Calculated properties

reaction hfac* → CHC(CF3)O* + CF3CO* on Ru(0001), hfac: hexafluoroacetylacetonate
functional: optB88-vdW//rev-vdW-DF2
remark: not checked against measurements
ΔE_rxn (species adsorbed separately): 0.12 eV

w-CoO(0001) with a bridging OH density of 5.7 × 10¹⁴ cm⁻² (Co native oxide model), reaction [C4H9S]* + MoCl5 → Cl* + [C4H9S]MoCl4 at a full inhibitor layer of butanethiol (bound by BuSH + OH* → C4H9S* + H2O; 5.7 per nm²), slab cell with a surface area of 1.40 nm²
functional: r2SCAN+rVV10
remark: not checked against measurements; in the adsorbed product the ligand only bridges to the surface; its electronic state is in doubt; other bonds change too
reaction energy from the separated reactants to the adsorbed products: 0.70 eV